Crystal; Space group; System; Functional; Remark; Result
bismuth indium sulfide (BiIn3S4); No. 9; interstitial Al (Al_i); a hydrogen-like model (on r2SCAN+rVV10's band mass); a hydrogen-like estimate; defect's donor level, below the conduction-band bottom 0.01 eV
CuIn2AsS2; No. 119; interstitial H (H_i); a hydrogen-like model (on r2SCAN's band mass); a hydrogen-like estimate; "defect's donor level, below the conduction-band bottom 0.01 eV; defect's deepest level, from the nearer band edge 0.01 eV"
Ca4ZrN4; P-1; Y on Ca's site; a hydrogen-like model (on r2SCAN's band mass); a hydrogen-like estimate; "defect's donor level, below the conduction-band bottom 0.03 eV; defect's deepest level, from the nearer band edge 0.03 eV"
V2O5; C2/m; Fe on V's site; r2SCAN+rVV10, against HSE06's band edges; -; "defect's donor level, below the conduction-band bottom 2.11 eV; defect's acceptor level, above the valence-band top 2.08 eV; defect's deepest level, from the nearer band edge 1.05 eV; peak of the defect's emission 1.29 eV; defect's classical barrier to capture 0.52 eV"
Gd2S3-type yttrium oxide; -; interstitial As (As_i); r2SCAN, against HSE06's band edges; -; "defect's donor level, below the conduction-band bottom 1.33 eV; defect's acceptor level, above the valence-band top 2.94 eV; defect's deepest level, from the nearer band edge 1.85 eV"
silver thiophosphate (Ag3PS4); No. 31; Pt at the Ag position (Pt_Ag); r2SCAN, against HSE06's band edges; -; "defect's donor level, below the conduction-band bottom 1.53 eV; defect's acceptor level, above the valence-band top 1.21 eV; defect's deepest level, from the nearer band edge 1.03 eV; peak of the defect's emission 0.83 eV; defect's classical barrier to capture 0.45 eV"
GeS2; I-42d; interstitial Cl; r2SCAN, against HSE06's band edges; -; "defect's donor level, below the conduction-band bottom 1.70 eV; defect's acceptor level, above the valence-band top 2.12 eV; defect's deepest level, from the nearer band edge 1.70 eV"
chalcopyrite ZnSiP2; I-42d; Al on Zn's site; a hydrogen-like model (on r2SCAN's band mass); a hydrogen-like estimate; "defect's donor level, below the conduction-band bottom 0.04 eV; defect's deepest level, from the nearer band edge 0.04 eV"
h-boron nitride; -; Co at the B position (Co_B); r2SCAN+rVV10, against HSE06's band edges; -; "defect's donor level, below the conduction-band bottom 4.00 eV; defect's acceptor level, above the valence-band top 3.00 eV; defect's deepest level, from the nearer band edge 2.52 eV; peak of the defect's emission 3.58 eV; defect's classical barrier to capture 7.76 eV"
Sb8Se3S9; No. 2; interstitial Mg (Mg_i); r2SCAN+rVV10, against HSE06's band edges; -; "defect's donor level, below the conduction-band bottom 0.46 eV; defect's deepest level, from the nearer band edge 0.46 eV"
silver thioarsenate (Ag3AsS4); No. 31; interstitial Cd (Cd_i); r2SCAN, against HSE06's band edges; -; "defect's donor level, below the conduction-band bottom 0.77 eV; defect's deepest level, from the nearer band edge 0.77 eV"
MgCdGe2As4; No. 82; interstitial C (C_i); r2SCAN+rVV10, against HSE06's band edges; -; "defect's donor level, below the conduction-band bottom 0.54 eV; defect's acceptor level, above the valence-band top 0.67 eV; defect's deepest level, from the nearer band edge 0.54 eV"
strontium calcium oxide (SrCa2O3); No. 164; interstitial Cu (Cu_i); a hydrogen-like model (on r2SCAN's band mass); a hydrogen-like estimate; defect's donor level, below the conduction-band bottom 0.03 eV
calcium metagermanate perovskite; No. 62; interstitial F (F_i); r2SCAN, against HSE06's band edges; -; "defect's donor level, below the conduction-band bottom 1.25 eV; defect's acceptor level, above the valence-band top 2.63 eV; defect's deepest level, from the nearer band edge 1.25 eV"
PdP4F12; I-43m; interstitial S; r2SCAN+rVV10, against HSE06's band edges; -; "defect's donor level, below the conduction-band bottom 5.49 eV; defect's acceptor level, above the valence-band top 4.49 eV; defect's deepest level, from the nearer band edge 1.50 eV"
lanthanum scandium oxide (La3Sc5O12); No. 230; Ag at the Sc position (Ag_Sc); r2SCAN, against HSE06's band edges; -; "defect's donor level, below the conduction-band bottom 3.85 eV; defect's acceptor level, above the valence-band top 1.58 eV; defect's deepest level, from the nearer band edge 2.19 eV"
MgB9N; No. 166; Mn at the B position (Mn_B); r2SCAN, against HSE06's band edges; -; "defect's donor level, below the conduction-band bottom 1.10 eV; defect's acceptor level, above the valence-band top 2.30 eV; defect's deepest level, from the nearer band edge 1.10 eV; peak of the defect's emission 0.94 eV; defect's classical barrier to capture 0.67 eV"
Ca3In2O6; Pmc21; Fe on In's site; r2SCAN, against HSE06's band edges; -; "defect's donor level, below the conduction-band bottom 2.58 eV; defect's deepest level, from the nearer band edge 1.22 eV; defect's acceptor level, above the valence-band top 3.09 eV"
cesium yttrium sulfide (CsYS2); No. 166; P at the S position (P_S); r2SCAN+rVV10, against HSE06's band edges; -; "defect's donor level, below the conduction-band bottom 2.17 eV; defect's acceptor level, above the valence-band top 1.39 eV; defect's deepest level, from the nearer band edge 1.39 eV"
BaMg2O3; Immm; interstitial Cu; r2SCAN, against HSE06's band edges; -; "defect's donor level, below the conduction-band bottom 0.50 eV; defect's deepest level, from the nearer band edge 0.50 eV"
zincblende beryllium sulfide; No. 216; Sn at the Be position (Sn_Be); r2SCAN, against HSE06's band edges; -; "defect's donor level, below the conduction-band bottom 1.33 eV; defect's deepest level, from the nearer band edge 1.95 eV"
magnesium titanium oxide (Mg2Ti3O8); No. 186; interstitial Na (Na_i); r2SCAN, against HSE06's band edges; -; "defect's donor level, below the conduction-band bottom 0.66 eV; defect's deepest level, from the nearer band edge 0.66 eV"
silica (SiO2); No. 72; N at the O position (N_O); r2SCAN, against HSE06's band edges; -; "defect's donor level, below the conduction-band bottom 6.44 eV; defect's acceptor level, above the valence-band top 3.64 eV; defect's deepest level, from the nearer band edge 3.64 eV; peak of the defect's emission 2.62 eV; defect's classical barrier to capture 1.26 eV"
boron carbide (B4C); No. 8; interstitial Br (Br_i); r2SCAN, against HSE06's band edges; -; "defect's donor level, below the conduction-band bottom 0.64 eV; defect's acceptor level, above the valence-band top 3.16 eV; defect's deepest level, from the nearer band edge 0.64 eV"